{"formula": "Mg4La2AlInO2", "sg": "I4/mmm, No. 139", "xc": "MACE-MPA-0 (machine-learned potential)", "energy of formation [eV per atom]": -1.20}